Calculated properties

formula & space group & case & theory & ρ [g/cc] & E_coh per atom [eV/atom] & N(EF) [per eV per atom] & experiment \\
\hline
monoclinic PbO2 & P2/m & - & r2SCAN & 8.43 & 3.71 & 0.036 & PbO2 (tetragonal, P42/mnm): density 9.37 g/cm³, cohesive energy 3.3235 eV per atom (0 K) \\
In2Ti8N9 & P-3m1 & no spin & r2SCAN & 5.81 & 6.11 & 0.332 & - \\